Computed values

DFT (PBEsol) predicts that the (100) surface of UPS (P4/nmm) (14.8 Å film) has a mean distance to the nearest neighbour of 2.626 Å, a distance between the film's outermost nuclei of 13.22 Å and a shortest distance between two atoms of 2.532 Å.
r2SCAN meta-GGA predicts that ZrVAg2Ga4 (P4mm) (remark: doubtful: the cells may be in different spin or electronic states, so their differences needn't come from the stated change) has a lattice constant c of 9.050 Å.
MS1 predicts that a neutral gold vacancy (4-fold site) in Sr2Au3Al4Sb (P-4m2) (30-atom host supercell, chemical potentials taken from the elemental phases) (remark: doubtful: it includes the strain energy of another functional's geometry) has a defect formation energy of 1.2 eV.
r2SCAN meta-GGA predicts that a gold atom occupying a mercury lattice site in Ag2HgI4 (silver mercuric iodide) (P-42m) (substituted fraction x = 1/4) has a substitution energy of 1.4 eV.
HSE06 hybrid DFT gives the (100) surface of Ta3Mo5 (I4/mmm) (9.0 Å film) a calculated band gap of 0.0 eV.
r2SCAN meta-GGA predicts that the (100) surface plane of MgRh2Zn2 (P4/mbm) (d_slab = 10.3 Å) has a work function of 4.3 eV.
DFT (PBEsol) predicts that the (11-20) surface plane of Co3PdNi2 (P3m1) (d_slab = 7.6 Å) has a surface energy of 2.4 J/m².
EV93 predicts that the (110) surface plane of Ir2Ni (Immm) (d_slab = 13.0 Å) has a work function of 4.7 eV.
HSE06 hybrid DFT predicts that Mg2Pd2Ga3 (C2/m) has a calculated band gap of 0.0 eV.
optB86b-vdW predicts that Nb2Ir9Rh (P4/mmm) has a density of states within about 0.4 eV of the Fermi level of 0.820 states/eV per atom.
r2SCAN+rVV10 gives the (100) surface of CaCoSi (P4/nmm) (9.7 Å film) a surface energy of 1.6 J/m².
WC gives Zr substituting for Ba in rock-salt BaO (Fm-3m) (1 in 16) (remark: doubtful) a net spin moment of the cell of 0.444 μB and a largest spin moment on one atom of 0.009 μB.
BEEF-vdW predicts that a gallium atom occupying a silicon lattice site (next to 4 Hf and 5 Pd) in HfPdSi (P2_1/m) (substituted fraction x = 1/12) has a density of states within about 0.4 eV of the Fermi level of 0.330 states/eV per atom.
PBEsol+DMFT predicts that Mn substituting for Ni in Fe2NiZnN (P4/mmm) (25% Mn) has a largest lasting moment of a d shell in the paramagnet of 2.940 μB and a largest instantaneous moment of a d shell of 3.247 μB.
MACE-MPA-0 (machine-learned potential) predicts that Ta4W4Mo3 (C2/m) (remark: without LO-TO splitting) has a top optical phonon of 229 cm⁻¹.
DFT (PBEsol) predicts that the (100) surface of BaAu2GaGe (P4/nmm) (9.2 Å film) has a work function of 3.7 eV.